First-principles data

With r²SCAN, we obtain for Ni₆ZnAl (P4/mmm) a states at the Fermi level of 0.57 per eV per atom.

Calculations on Mg2RhAl (P4mm) with r²SCAN yield a states at the Fermi level of 0.35 per eV per atom.

With r²SCAN, we obtain for Ti2Ni2Cu3 (C2/m) a states at the Fermi level of 0.44 per eV per atom.

With r²SCAN, we obtain for Sc₃TiPt₁₂ (P4/mmm) a states at the Fermi level of 0.59 per eV per atom.

With r²SCAN, we obtain for CsRh2As2 (I4/mmm) a states at the Fermi level of 0.29 per eV per atom.

With r²SCAN, we obtain for Hf₂GeAs (P4/mmm) a states at the Fermi level of 0.35 per eV per atom.

Calculations on Y₂Pd₃AuSn₄ (P-4m2) with r²SCAN yield a states at the Fermi level of 0.40 per eV per atom.

Calculations on Pt₆ZnGa₈ (R-3) with r²SCAN yield a states at the Fermi level of 0.22 per eV per atom.

Calculations on Cu4InP10 (R3m) with r²SCAN yield a states at the Fermi level of 0.31 per eV per atom.

Calculations on Hf₆SnSb₂ (P-62m) with r²SCAN yield a states at the Fermi level of 0.29 per eV per atom.

With r²SCAN, we obtain for HfZr₅Ru₆ (Immm) a states at the Fermi level of 0.22 per eV per atom.

Calculations on NiPt₅ (P-62m) with r²SCAN yield a states at the Fermi level of 1.12 per eV per atom.

Calculations on Y₂Pd₄AuGe₃ (P-4m2) with r²SCAN yield a states at the Fermi level of 0.63 per eV per atom.

Calculations on Ni₅GaB₂ (Immm) with r²SCAN yield a states at the Fermi level of 0.41 per eV per atom.

With r²SCAN, we obtain for BaCa₂Au₃ (Cmmm) a states at the Fermi level of 0.62 per eV per atom.

Calculations on Ce2Ru2Sn (Cmmm) with r²SCAN yield a states at the Fermi level of 0.70 per eV per atom.